First-principles data

transition-state theory on r2SCAN+rVV10 gives the reaction [C2H2N3]* + MoCl5 → Cl* + [C2H2N3]MoCl4 at a full inhibitor layer of 1,2,4-triazole (bound by triazole + OH* → C2H2N3* + H2O; 3.4 per nm²) on amorphous SiO2 with 4.1 OH per nm² (1.45 nm² cell, gas at 10 Pa) (remark: not checked against measurements; one patch of a glass that a learned potential made; the slab has a lower form; with estimated vibrations) a log10 of the net turnover frequency in s⁻¹ at 250 °C, neglecting competing reactions of -0.8, a log10 of the net turnover frequency in s⁻¹ at 400 °C, neglecting competing reactions of -0.9 and a log10 of the net turnover frequency in s⁻¹ at 550 °C, neglecting competing reactions of -1.0.
transition-state theory on rev-vdW-DF2//r2SCAN+rVV10 gives the reaction RuCp2 → Ru(C5H5)* + C5H5* (RuCp2 = bis(cyclopentadienyl)ruthenium) on amorphous TiO2 with 4.1 OH per nm² (1.46 nm² cell, gas at 10 Pa) (remark: this method missed its lab check on sticking probabilities; a higher saddle may lie on the way; one patch of a glass that a learned potential made; the product can fall back, so it assumes a further step that takes 1 s; the product is barely a minimum; the saddle covers only part of the step; with estimated vibrations) a log10 of the net turnover frequency in s⁻¹ at 150 °C, neglecting competing reactions of -31.8, a log10 of the net turnover frequency in s⁻¹ at 250 °C, neglecting competing reactions of -28.4, a log10 of the net turnover frequency in s⁻¹ at 350 °C, neglecting competing reactions of -26.1 and a log10 of the net turnover frequency in s⁻¹ at 450 °C, neglecting competing reactions of -24.4.
transition-state theory on optB88-vdW//r2SCAN+rVV10 predicts that the reaction Ru(tmm)(CO)3 → Ru(tmm)(CO)2* + CO (Ru(tmm)(CO)3 = tricarbonyl(trimethylenemethane)ruthenium) at a full inhibitor layer of (dimethylamino)trimethylsilane (bound by SiMe3(NMe2) + H* → SiC3H9* + C2H7N; 2.5 per nm²), less one molecule per cell, on amorphous Si2N2O (1.7 NH2/nm², 3.4 OH/nm², 3.4 NH/nm²) (1.18 nm² slab cell, gas phase at 10 Pa) (remark: not checked against measurements; its edge-sharing tetrahedra may be unusually reactive; one patch of a glass that a learned potential made; the slab has a lower form; with estimated vibrations) has a log10 of the net turnover frequency in s⁻¹ at 150 °C, neglecting competing reactions of -12.8, a log10 of the net turnover frequency in s⁻¹ at 250 °C, neglecting competing reactions of -10.3 and a log10 of the net turnover frequency in s⁻¹ at 350 °C, neglecting competing reactions of -8.6.
transition-state theory on rev-vdW-DF2//r2SCAN+rVV10 predicts that the reaction O-H* + MoOF4 → O-MoOF3* + HF at a full inhibitor layer of bis(dimethylamino)dimethylsilane (bound by SiMe2(NMe2)2 + H* → SiC4H12N* + C2H7N; 1.8 per nm²), less one molecule per cell, on amorphous Al2O3 surface bearing 7.2 OH groups per nm² (1.11 nm² slab cell, gas phase at 10 Pa) (remark: not checked against measurements; its electronic state is in doubt; one patch of a glass that a learned potential made; the slab has a lower form; with estimated vibrations) has a log10 of the net turnover frequency in s⁻¹ at 250 °C, neglecting competing reactions of 4.2.